At the DFT-PBEsol level, Ni2GeSi (P2_1/m) shows a lattice constant a of 5.221 Å, a lattice constant b of 3.376 Å, a lattice constant c of 5.654 Å, a density of 7.270 g/cm³, a mean distance to the nearest neighbour of 2.290 Å and a β of the conventional cell of 90.09 °.